DFT results

Formula & Symmetry & Theory & Mean atomic volume [Å³ per atom] \\
\hline
W$_3$Ni$_2$ & C2/m, #12 & SevenNet-l3i5 (machine-learned potential) & 14 \\
GeSiO4 & Cmmm & PET-OMAD-S (machine-learned potential) & 9 \\